Simulation summary

When F2 Ra1 Sr1 [R-3m] is calculated with DFT (PBEsol), the elastic Debye temperature is 186.6 K.
When In5AlAs3P3 [P3m1] is calculated with DFT (PBEsol), the elastic Debye temperature is 281.3 K.
When Br1 Cl1 F4 Hf1 K2 [Cm] is calculated with DFT (PBEsol), the elastic Debye temperature is 183.2 K.
We ran DFT (PBEsol) on ordered Mg0.5Hg0.5SnS2 [P2/m] and found that its elastic Debye temperature is 224.2 K.